Computed values

At the r2SCAN level, AlAu3Zn (Cmcm, #63) shows a real part of the dielectric constant at a wavelength of 633 nm of -20 and an imaginary part of the dielectric function at 633 nm of 16.
According to r2SCAN, La2Zn (Cmcm, #63) has a real part of the dielectric constant at a wavelength of 633 nm of -13 and an imaginary part of the dielectric function at 633 nm of 25.
At the r2SCAN level, FeMoPtRh (I-4m2, #119) shows a real part of the dielectric constant at a wavelength of 633 nm of 6.3 and an imaginary part of the dielectric function at 633 nm of 37.
According to r2SCAN, AgLaSi (P63/mmc, #194) has a real part of the dielectric constant at a wavelength of 633 nm of 0.17 and an imaginary part of the dielectric function at 633 nm of 15.
At the r2SCAN+rVV10 level, La2MgRu (Cmcm) shows a real part of the dielectric constant at a wavelength of 633 nm of 0.09 and an imaginary part of the dielectric function at 633 nm of 22.
According to r2SCAN, AlCu2GaY (Imm2, #44) has a real part of the dielectric constant at a wavelength of 633 nm of -6.8 and an imaginary part of the dielectric function at 633 nm of 8.5.
According to r2SCAN, CuGaRh2Y4 (P4/mmm, #123) has a real part of the dielectric constant at a wavelength of 633 nm of -1.3 and an imaginary part of the dielectric function at 633 nm of 8.0.
At the r2SCAN+U level, Fe2GaO9Sr3 (P-3m1, #164) shows a real part of the dielectric constant at a wavelength of 633 nm of 2.6 and an imaginary part of the dielectric function at 633 nm of 4.2.